Computed values

Rb2CoTe2 [Ibam, #72] was studied in r2SCAN+rVV10, where its hole effective mass along the c axis equals 1.2 m0 and its hole effective mass along [100] equals 25 m0.
BaMg2IrZn [P4/mmm] was studied in DFT (r2SCAN), where its average Bader volume of Ba equals 30.9 Å³, its average Bader volume of Mg equals 10.7 Å³, its average Bader volume of Ir equals 51.6 Å³ and its average Bader volume of Zn equals 23.4 Å³.
YMgAgZn [F-43m, #216] was studied in DFT (r2SCAN), where its wavelength of the reflectance dip equals 530 nm and its reflectivity at the dip wavelength equals 30 %.
Within DFT (r2SCAN), AgCuAl2S4 [I-42m, #121] is found to have a band gap E_g neglecting spin-orbit coupling (r2SCAN) of 1.82 eV.